According to PBE+U, CaCuCrF6 (calcium copper chromium fluoride) (#163) has a volume per atom of 13.9 A^3/atom.